Computed values

heavily bismuth-doped SnO2 (P42/mnm) with 2.08% tin-site substitution (5.7×10²⁰ cm⁻³), periodic array of neutral dopants, at the undoped r2SCAN lattice, no spin-orbit coupling / LAK on r2SCAN geometries (remark: not checked against measurements) / calculated mean energy of the minority-spin Bi s level in the gap (above the valence band edge): 2.08 eV / calculated bottom of the minority-spin Bi s level in the gap (above the valence band edge): 2.01 eV / calculated top of the minority-spin Bi s level in the gap (above the valence band edge): 2.14 eV / filling of the minority-spin Bi s level in the gap: 0.0 % / share on Bi of the minority-spin Bi s level in the gap: 29 %